First-principles data

With Boltzmann equation in r²SCAN+rVV10, we obtain for ScSiTe3 (R-3) (temperature: 300) a mean lattice thermal conductivity at 300 K by the Boltzmann equation in r2SCAN of 4.72 W/(m K), a lattice thermal conductivity in its worst direction at 300 K by the Boltzmann equation in r2SCAN of 1.12 W/(m K), a ratio of the best direction's lattice thermal conductivity to the worst's at 300 K by the Boltzmann equation in r2SCAN of 5.80, a mean width of the phonons, as a share of their frequency, at 300 K by the Boltzmann equation in r2SCAN of 1.02 % and a share of the lattice thermal conductivity that is tunnelling between modes at 300 K by the Boltzmann equation in r2SCAN of 1.66 %.
Calculations on tetragonal ZnB₂O₄ (I4̄) (temperature: 300) with Boltzmann equation in r²SCAN yield a mean lattice thermal conductivity at 300 K by the Boltzmann equation in r2SCAN of 28.42 W/(m K), a lattice thermal conductivity in its worst direction at 300 K by the Boltzmann equation in r2SCAN of 28.16 W/(m K), a ratio of the best direction's lattice thermal conductivity to the worst's at 300 K by the Boltzmann equation in r2SCAN of 1.03, a mean width of the phonons, as a share of their frequency, at 300 K by the Boltzmann equation in r2SCAN of 0.98 % and a share of the lattice thermal conductivity that is tunnelling between modes at 300 K by the Boltzmann equation in r2SCAN of 0.77 %.
With DFT-r2SCAN, we obtain for monoclinic Sc₂Ti₅O₁₃ (C2/c) a bulk modulus of 199 GPa.
With DFT-r2SCAN, we obtain for BeAlAsTe (R3m) a formation energy of -0.5 eV per atom.
With r²SCAN, with independent particles, we obtain for rhombohedral CoRuSi₂ (R3) a film's extinction coefficient k at 193 nm of 2.37 and a film's refractive index n at 193 nm of 2.79.
Calculations on monoclinic ordered HfSe₁.₅S₁.₅ (Pm) with HSE06+D3 yield a volume of 21 Å³ per atom.
With DFT-r2SCAN, we obtain for Sr8Zr2Ta19Fe19Co2Sb21S8 (Imm2) a density of 9.04 g/cm³, an energy above competing phases of 36 meV/atom and a cohesive energy of 5.11 eV/atom.
With DFT-r2SCAN, we obtain for YSc2Zr (R-3m) a largest atomic moment of 0.22 μB, a magnetisation of 0.00 T, a size of the spin polarisation at Fermi level of 0.00 % and a lead of parallel spins over the best other order of -16 meV per magnetic atom.